Calculated properties

When cleavage through a sheet of Pt on Cu sites in the (111) plane of Cu (space group Fm-3m) (4.52 Pt per nm² or 1 per 4 primitive cells of the plane, neutral cell, cut between atomic planes 2.06 Å apart) is calculated with RPBE on rescaled r2SCAN geometries (remark: the same calculation in r2SCAN missed its lab check), the change in the relaxed work of separation per Pt atom (its segregation energy from the crystal to the new surface, negative if it embrittles) is -0.04 eV and the relative change in the relaxed work of separation (from the pure crystal's) is -1.2 %.